When SiMe3(NHSiMe3) adsorbed on θ-TaN(0001), with a full layer of NH in the places of the next N (molecular adsorbate, areal density 1.12 nm⁻²) is calculated with r2SCAN+rVV10 (remark: an idealized termination), the d_min(H_ads···Ta_surf), nonbonded is 3.43 Å and the largest Δr(N–H) upon adsorption is 0.010 Å.